| Crystal | Symmetry | System | Functional | Drude plasma frequency [eV] |
|---|---|---|---|---|
| ω-WB2 | - | - | r²SCAN, from the optical spectrum | 5.72 |
| OsO2Cl | No. 123 | wavelength: 633, thickness: 20 | PBEsol, from the optical spectrum | 6.92 |
| NaBaCu2As2 | No. 164 | - | r²SCAN+rVV10, from the optical spectrum | 3.63 |
| Sc2AlSi2 | Immm | wavelength: 633, thickness: 10 | PBEsol, from the optical spectrum | 4.18 |